{"formula": "Al2CuIr", "sg": "P4/mmm, No. 123", "xc": "DFT (PBEsol)", "volume [Å³ per atom]": 13.2}
{"formula": "rock-salt NaBr", "sg": "Fm-3m, No. 225", "observed": "band gap 7.5 eV (rock-salt, approximate)", "xc": "HSE06@PBE", "calculated direct gap Eg,dir [eV]": 5.307}
{"formula": "ScGa5N6", "sg": "P3m1, No. 156", "case": "lattice parameters set to Ga5AlN6 values", "xc": "DFT (PBE)", "lowest zone-center optical phonon frequency (negative if imaginary) [1/cm]": 55.45, "average high-frequency dielectric constant": 5.998, "mean long-wavelength refractive index": 2.449, "linear birefringence (e-ray index minus o-ray index)": 0.004}
{"formula": "Au2CsI3", "sg": "Cmcm, No. 63", "xc": "DFT (PBEsol)", "remark": "doubtful: it includes the strain energy of another functional's geometry", "enthalpy of formation [eV/atom]": -0.62}
{"formula": "InYSc2O6", "sg": "Cm, No. 8", "xc": "SevenNet-0 (machine-learned potential)", "remark": "without LO-TO splitting", "highest-frequency Γ mode without LO–TO splitting [1/cm]": 645}
{"formula": "InGaAl2N4", "sg": "P3m1", "xc": "DFT (PBEsol)", "conduction-band effective mass [mₑ]": 0.20}
{"formula": "Ni2CoSi6", "sg": "Immm, No. 71", "case": "(001) biaxial strain, ε = +3%", "xc": "DFT (PBEsol)", "a [angstrom]": 3.893, "lattice constant b [angstrom]": 5.510, "unit cell dimension c [angstrom]": 11.09, "D_calc [g/cm³]": 4.814, "avg. NN distance rNN [angstrom]": 2.319, "smallest first-neighbour distance of silicon [angstrom]": 2.306}
{"formula": "SnSi6C7", "sg": "R3m, No. 160", "case": "+2.25% shear, axes [0001] and [1-100]", "xc": "DFT (PBE)", "avg. NN distance rNN [angstrom]": 1.905, "smallest first-neighbour distance of silicon [angstrom]": 1.849, "longest Si–X distance (X = first-shell neighbor) [angstrom]": 1.941}